r2SCAN+rVV10 gives P incorporated on the Sn sublattice (P_Sn) in strontium orthostannate in P4₂/ncm (1-in-4 replacement) an energy of substitution of 1.6 eV.
PET-OMat-S+D3(BJ) (machine-learned potential) predicts that Te incorporated on the S sublattice (Te_S) (next to 4 Ag and 2 Y) in CaYAgS₃ in C2/m (1-in-18 replacement) has an energy of substitution of 1.3 eV.
HSE06 gives Mn incorporated on the Ru sublattice (Mn_Ru) in Ta₂W₂Ru in I4/mmm (1-in-5 replacement) (remark: doubtful: a missing or small moment may come from starting with too little spin, or none) an energy of substitution of 1.8 eV.
PBEsol gives W incorporated on the Zr sublattice (W_Zr) in ZrZn₃ in Pm3̄m (1-in-8 replacement) an energy of substitution of 1.4 eV.
WC gives Se incorporated on the I sublattice (Se_I) (site 2 of 2) in Cs₄AgI₃ in Cmmm (1-in-12 replacement) (remark: doubtful: it includes the strain energy of another functional's geometry) an energy of substitution of 2.6 eV.
LDA predicts that Ga incorporated on the Si sublattice (Ga_Si) in WMn₂Si in P4/mmm (1-in-8 replacement) (remark: doubtful: it includes the strain energy of another functional's geometry) has an energy of substitution of 0.9 eV.
r2SCAN+D3(BJ)-ATM gives Na substituting for Ba in Ruddlesden-Popper Ba2SnO4 in I4/mmm (1 in 10) an energy of substitution of 5.0 eV.
HSE06 predicts that Sn substituting for Ga in Cr6GaGe in Pm-3 (1 in 4) (remark: doubtful: it includes the strain energy of another functional's geometry) has an energy of substitution of 1.4 eV.
PBEsol gives Ge incorporated on the In sublattice (Ge_In) (site 1 of 4) in In₄Al₃P₆As in R3m (1-in-12 replacement) (remark: doubtful) an energy of substitution of 1.1 eV.
r2SCAN+D3(BJ) predicts that Sn substituting for In (site 4 of 6) in In6GaPAs6 in Imm2 (1 in 12) has an energy of substitution of 1.3 eV.
PET-OMAD-S (machine-learned potential) gives Sb incorporated on the P sublattice (Sb_P) (site 1 of 4) in In₃GaP₂As₂ in R3m (1-in-12 replacement) an energy of substitution of 0.5 eV.
OFR2 predicts that Be substituting for Ge (site 2 of 2) in Ge in P43212 (1 in 24) (remark: doubtful: it includes the strain energy of another functional's geometry) has an energy of substitution of 1.8 eV.
MACE-MPA-0+D3(BJ) (machine-learned potential) gives In incorporated on the Si sublattice (In_Si) in thortveitite (scandium disilicate) (1-in-8 replacement) an energy of substitution of 5.7 eV.
PBEsol gives S incorporated on the N sublattice (S_N) in tungsten dinitride in Fd3̄m (1-in-16 replacement) an energy of substitution of 0.4 eV.
TM gives Cd substituting for Mg in MgGa2Te4 in I-4 (1 in 5) (remark: doubtful: it includes the strain energy of another functional's geometry) an energy of substitution of 0.9 eV.
PET-OMat-S (machine-learned potential) gives Ir incorporated on the Co sublattice (Ir_Co) in CoPt₇ in Fm3̄m (1-in-4 replacement) an energy of substitution of 0.7 eV.
PET-OMat-S (machine-learned potential) predicts that vanadium incorporated on the Ta sublattice in TaFe in Pm3̄m (1-in-16 replacement) has an energy of substitution of 0.3 eV.
HSE06 gives Cd substituting for Al in CuAlSTe in I212121 (1 in 8) (remark: doubtful: it includes the strain energy of another functional's geometry) an energy of substitution of 1.4 eV.
HSE06 gives Y incorporated on the Ti sublattice (Y_Ti) in B11 TiAg in P4/nmm (1-in-16 replacement) (remark: doubtful: it includes the strain energy of another functional's geometry) an energy of substitution of 0.9 eV.
HSE06 predicts that Cd incorporated on the In sublattice (Cd_In) (site 1 of 3) in In₃Ga₃P₂Sb₄ in Cm (1-in-9 replacement) has an energy of substitution of 0.6 eV.
r²SCAN predicts that Na incorporated on the Sr sublattice (Na_Sr) in SrPdSb in I4₁md (1-in-10 replacement) has an energy of substitution of 2.0 eV.
MS-B86bl predicts that Nb substituting for Sn in L12 Ni3Sn in Pm-3m (1 in 8) (remark: doubtful: it includes the strain energy of another functional's geometry) has an energy of substitution of -0.5 eV.
rMS-RPBEl gives Se incorporated on the S sublattice (Se_S) (next to 1 Ga and 3 Rh) in Rh₅GaS₈ in F222 (1-in-16 replacement) (remark: doubtful: it includes the strain energy of another functional's geometry) an energy of substitution of 0.2 eV.
r²SCAN gives La incorporated on the Hf sublattice (La_Hf) (6-fold site) in Ca₄Hf₄O₁₁ in Pm (1-in-8 replacement) (remark: doubtful: two programs disagree under PBEsol) an energy of substitution of 1.1 eV.
r²SCAN gives Ni incorporated on the Ru sublattice (Ni_Ru) in BaRu₄Sb₁₂ in Im3̄ (1-in-8 replacement) an energy of substitution of -0.3 eV.
SevenNet-l3i5 (machine-learned potential) predicts that Ge incorporated on the Bi sublattice (Ge_Bi) in Cs₄Au₂AsBi in Amm2 (1-in-4 replacement) has an energy of substitution of 1.0 eV.
LDA gives Br incorporated on the Cl sublattice (Br_Cl) (site 2 of 2) in RbYIn₂Cl₆ in R3 (1-in-24 replacement) (remark: doubtful: it includes the strain energy of another functional's geometry) an energy of substitution of 0.3 eV.
r²SCAN predicts that Ca substituting for Cd in chalcopyrite CdSnP2 in I-42d (1 in 8) has an energy of substitution of -1.2 eV.
MACE-MPA-0 (machine-learned potential) gives Cd substituting for Ni in Ni2In3 in P-3m1 (1 in 12) an energy of substitution of 1.3 eV.
r2SCAN+D3(BJ) gives Sn incorporated on the Ga sublattice (Sn_Ga) (site 1 of 2) in Ga₄Al₂P₃As₃ in P4̄m2 (1-in-16 replacement) (remark: doubtful: it includes the strain energy of another functional's geometry) an energy of substitution of 1.9 eV.
PBEsol predicts that Pd substituting for Pt in Ru2PtCuAl2 in P4/mmm (1 in 4) has an energy of substitution of 0.1 eV.
PBEsol gives Si substituting for Al in Ti7Al in Fm-3m (1 in 4) an energy of substitution of -1.0 eV.